Simulation summary

compound; symmetry; case; method; distance from the Ca atom to its nearest neighbour, Se (charge 0) [Å]; displacement of the Ca atom from the lattice site (charge 0) [Å]
α-GeSe; Pnma; Ca on Ge's site; r2SCAN+rVV10; 2.89; 0.51